{"compound": "V-substituted 4H-SiC (P63mc, 2.78% of C atoms replaced, dopant density 1.3×10²¹ cm⁻³)", "system": "ordered neutral dopants, h site next to 4 Si, undoped-host r2SCAN lattice, site symmetry Cs, no SOC", "method": "LAK on r2SCAN geometries", "remark": "not checked against measurements; another form is close in energy, and other methods may prefer it", "average energy of the spin-minority V d-derived level within the conduction band, referenced to the valence-band maximum [eV]": 3.86, "bottom of the V d level in the conduction band in the minority-spin channel, referenced to the valence band maximum [eV]": 3.15, "E_top(V d, minority spin, in CB) − E_VBM [eV]": 4.90, "occupancy f of the V-d level in the CB (minority spin) [%]": 0.0, "V-projected weight of the minority-spin V d level within the conduction band [%]": 43}